crystal & space group & system & method & result \\
\hline
monoclinic InAl7N8 & Cm & Hf_Al center, atomically ordered alloy, substitution at the 4b Wyckoff site, 4 neighbouring N atoms, average site–N distance 1.89 Å & HSE06 & Hf–N nearest-neighbour bond length for charge +1 2.00 Å; off-center distance of the Hf dopant, charge state +1 0.04 Å; Hf–N nearest-neighbour bond length for charge 0 2.03 Å; off-center distance of the Hf dopant, charge state 0 0.13 Å \\
h-boron nitride & P63/mmc & Hf_B center & DD-RSH-CAM & Hf–N nearest-neighbour bond length for charge +1 1.93 Å; off-center distance of the Hf dopant, charge state +1 1.05 Å; Hf–N nearest-neighbour bond length for charge 0 1.96 Å; off-center distance of the Hf dopant, charge state 0 1.11 Å; Hf–N nearest-neighbour bond length for charge -1 2.01 Å; off-center distance of the Hf dopant, charge state -1 1.20 Å \\